We ran optPBE-vdW on Rb3CsCl8 in Cm, monoclinic (with the lattice vectors of CsRb3Br8) and found that its computed energy gap is 1.98 eV.
When AlSc2YO6 in R3, rhombohedral is calculated with MACE-MPA-0 (machine-learned potential), the mean atomic volume is 12.7 Å³ per atom.